{"formula": "La5RuSn2", "sg": "Pbam", "case": "(110) surface, ending in half a plane of La over Sn", "xc": "r²SCAN", "azimuthally averaged tensile surface stress [N/m]": 0.7}
{"formula": "Heusler Pd2TiAl", "sg": "Fm-3m", "case": "(111) surface, ending in half a plane of Al over Pd", "xc": "r²SCAN", "azimuthally averaged tensile surface stress [N/m]": 1.5}
{"formula": "ScZr2Ni4Si4", "sg": "Immm, #71", "case": "(121)-oriented surface, outermost layer Ni, subsurface Si", "xc": "r²SCAN", "azimuthally averaged tensile surface stress [N/m]": 1.2}
{"formula": "BaAg2GeS4", "sg": "I-42m, #121", "case": "(100)-oriented surface, outermost layer 2 S, subsurface BaAg2Ge", "xc": "r²SCAN", "azimuthally averaged tensile surface stress [N/m]": 1.3}
{"formula": "cubic Laves phase NbBe2", "case": "(110)-oriented surface, outermost layer half a plane of Be, subsurface NbBe", "xc": "r²SCAN", "azimuthally averaged tensile surface stress [N/m]": 2.6}
{"formula": "Ti6Al2N", "sg": "P-3m1, #164", "case": "(10-11)-oriented surface, outermost layer 2 Ti, subsurface TiAl", "xc": "r²SCAN", "azimuthally averaged tensile surface stress [N/m]": 0.7}
{"formula": "Zr5Sn3B", "sg": "P63/mcm, #193", "case": "(0001)-oriented surface, outermost layer half a plane of Zr2B, subsurface Zr3Sn3", "xc": "r²SCAN", "azimuthally averaged tensile surface stress [N/m]": 1.1}
{"formula": "IrSn2", "sg": "Fm-3m, #225", "case": "(100)-oriented surface, outermost layer half a plane of Sn, subsurface Ir", "xc": "r²SCAN", "azimuthally averaged tensile surface stress [N/m]": 1.0}
{"formula": "eta-Fe5Si3", "case": "(0001)-oriented surface, outermost layer half a plane of Fe, subsurface Fe3Si3", "xc": "r²SCAN", "azimuthally averaged tensile surface stress [N/m]": 1.1}
{"formula": "EuZnGe", "sg": "P63/mmc, #194", "case": "(10-10)-oriented surface, outermost layer half a plane of Eu, subsurface ZnGe", "xc": "r²SCAN", "azimuthally averaged tensile surface stress [N/m]": -0.1}
{"formula": "VRh", "sg": "Cmmm, #65", "case": "(110)-oriented surface, outermost layer V, subsurface Rh", "xc": "r²SCAN", "azimuthally averaged tensile surface stress [N/m]": 2.2}
{"formula": "fergusonite HoNbO4", "case": "(010)-oriented surface, outermost layer 2 O, subsurface Ho", "xc": "r²SCAN", "remark": "4f levels left out", "azimuthally averaged tensile surface stress [N/m]": 1.2}
{"formula": "ScPtGa2", "sg": "Cmcm, #63", "case": "(021)-oriented surface, outermost layer Sc, subsurface 2 Ga", "xc": "r²SCAN", "azimuthally averaged tensile surface stress [N/m]": 1.1}
{"formula": "BaZn2Si2", "sg": "I4/mmm, #139", "case": "(001)-oriented surface, outermost layer half a plane of Ba, subsurface Si", "xc": "r²SCAN", "azimuthally averaged tensile surface stress [N/m]": 2.0}
{"formula": "B1 NbC", "case": "(110)-oriented surface, outermost layer half a plane of NbC, subsurface NbC", "xc": "r²SCAN", "azimuthally averaged tensile surface stress [N/m]": 2.0}
{"formula": "BaIr2O6", "sg": "P-31m, #162", "case": "(10-10)-oriented surface, outermost layer half a plane of Ir, subsurface half a plane of O, half a plane of O, half a plane of Ir and BaO2", "xc": "r²SCAN", "azimuthally averaged tensile surface stress [N/m]": -0.2}